DFT results

OH-terminated α-cristobalite SiO2(101) bearing 4.9 single Si–OH groups per square nanometer, Hf atom (bonded to 4 I, and to O of the surface) of intact adsorbed HfI4, θ = 0.61 nm⁻² / HSE06 ΔSCF on r2SCAN+rVV10 geometries (remark: not checked against measurements; less sure for a transition metal in a compound) / core-level Hf 4f7/2 binding-energy shift (relative to Hf bonded to 4 I in gaseous HfI4): -0.56 eV